With r²SCAN+rVV10, we obtain for the reaction H* → H(g) (desorption of a radical) at a surface C atom on H-covered diamond(001)-2×1 (1.01 nm² surface cell) a length of the C-H bond before it breaks of 1.09 Å.
Calculations on Sn replacing Al at the (101)[010] STGB in θ-CuAl₂ (areal solute density 1/0.92 nm⁻²) with RPBE (remark: not checked against measurements; a lower structure of the clean boundary exists) yield a Rice-Wang embrittlement energy per solute atom, signed negative for embrittlers and positive for cohesion enhancers, solute not redistributed after cleavage of -0.41 eV.
With optB88-vdW//rev-vdW-DF2, we obtain for on Pt(111), the step Pt(CH₃C(O)CHC(CH₂)O)(a) → Pt(a) + CH₃C(O)CHC(CH₂)O(a) (remark: the same calculation in rev-vdW-DF2 missed its lab check) an activation energy from the adsorbed reactant of 1.00 eV.
Calculations on aqueous [Cr(C2H3N3)(OH)(H2O)4]²⁺ (octahedral, quartet, ligand bound by 1 ring N, protonated at ring N; ligand, in any protonation state: 1,2,4-triazole) with B3LYP-D4/C-PCM with 12 explicit outer waters yield an avg. d(Cr–N_ring) of 2.056 angstrom, a mean bond length ⟨Cr–OH⟩ of 1.910 angstrom, an average chromium–water bond length of 2.031 angstrom, a H-bond count with outer waters (solute as donor) of 8 and a number of hydrogen bonds accepted from outer-sphere water molecules of 3.
Calculations on the gas-phase dissociative electron attachment e⁻ + BCl2(NHtBu) → BCl(NHtBu)⁻ + Cl with r²SCAN-D4//ωB97X-D3(BJ) (remark: not checked against measurements) yield a thermodynamic energy threshold E_thr at 0 K of 4.50 eV.
With ωB97M-V//ωB97X-D3(BJ), we obtain for the gas-phase dissociation Ni(EtCp)H⁺ → Ni(EtCp)⁺ + H (remark: not checked against measurements; a ground state's spin is unsure) an energy of dissociation at 0 K of 1.91 eV.
Calculations on the reaction NbBr₅(gas) + 13/4 SiH₂Cl₂(gas) ⟶ NbSi₂(solid) + 5/4 SiBr₄(gas) + 13/2 HCl(gas) with ωB97M-V with measured sublimation enthalpies and rev-vdW-DF2's formation energy of the solid (remark: this method missed its lab check) yield a ΔH_298K for the reaction of 1.69 eV.
With ωB97X-D3(BJ), we obtain for a ligand-exchange intermediate for HfF₄(g) + BH₃(g) → HfHF₃(g) + BH₂F(g) (2S+1 = 1, both reactant-side and product-side bonds present) a B–F distance (bond formed in the reaction) of 1.53 angstrom and a Mayer bond order for the boron–fluorine bond established in the course of the reaction of 0.67.
Calculations on one Ne atom in Si₃₂C₁₆O₄₈H₃₂ model of organosilicate glass (SiCOH) in which one bridge in four is CH₂ (at the top of the barrier for crossing a ring of 7 Si and 7 O at one periodic cell's bottleneck, centred 2.46 Å from the nearest atom of the undisturbed structure, closest gas–glass contact Ne–O 2.57 Å) with r²SCAN+rVV10 (remark: the glass is a bond-switching model) yield a guest harm. vib. freq. (highest, glass fixed) of 190 cm^-1 and a 2nd highest harmonic eigenfrequency of the guest with the glass immobilised of 150 cm^-1.
Calculations on a shorted capacitor of polar (Pca21) Hf0.5Zr0.5O2 (001) between W(110) electrodes (8 cation planes thick, ordered alloy, bcc W strained to fit the film, abrupt single-domain model, polarization counted from cubic fluorite, with 1/2 H added for each outermost cation at its top interface) with TASK on r²SCAN+rVV10 geometries (remark: not checked against measurements) yield a ferroelectric modulation of the two-interface mean electron barrier (P↑ minus P↓) of -0.21 eV.
With DFT (r2SCAN), we obtain for the clean, flat bcc Mo(321) surface (minimal surface repeat unit) a top interlayer relaxation Δd_12 (negative = contraction) of -11.8 %.
Calculations on tetragonal (P42/nmc) ZrO₂ co-doped with Y on 6.25% and Ge on 3.12% of the cation sites, with compensating vacancies on 1.56% of the O sites (zero external stress, random alloy modelled by one Zr₂₉Y₂GeO₆₃ SQS) with DFT (PBEsol) (remark: the same calculation in r2SCAN+rVV10 missed its lab check) yield an E − E_Pca2_1 of -26.0 meV per formula unit.